First-principles data

[rev-vdW-DF2] Na₃AsS₄ (No. 114): calculated energy band gap = 1.41 eV
[HSE06] Ge₂BiSbTe₄Se (No. 8) (remark: doubtful: it includes the strain energy of another functional's geometry): mixing energy relative to Ge₂BiSbTe₅ and Ge₂BiSbSe₅ in the Cm structure = -0.659 meV per atom